Computed values

* MgZnBeO3 (#4): DFT (r2SCAN) V/N 9.8 Å^3/atom
* CrPt3Si2 (#189): DFT (r2SCAN) V/N 14.6 Å^3/atom
* CsCe(BO3)(CO3) (#9): r²SCAN+rVV10 V/N 14.4 Å^3/atom
* ScNbSe4 (#143): r²SCAN+rVV10 V/N 24.1 Å^3/atom
* Ba2NiGe2P5 (#12): DFT (r2SCAN) V/N 23.6 Å^3/atom
* GeSi2Te5 (#12): r²SCAN+rVV10 V/N 32.2 Å^3/atom
* Cs8CrAs14O4 (C2): r²SCAN+rVV10 V/N 33.1 Å^3/atom
* Co2B2O3Se3 (#1): r²SCAN+rVV10 V/N 14.8 Å^3/atom
* SrNiHf2O6 (#11): r²SCAN+U V/N 12.9 Å^3/atom
* CaMgO2 (#166): r²SCAN+rVV10 V/N 11.4 Å^3/atom
* Ca3GeS5 (#36): DFT (r2SCAN) V/N 22.8 Å^3/atom
* NiSc2SbO6 (#2): r²SCAN+U+rVV10 V/N 12.5 Å^3/atom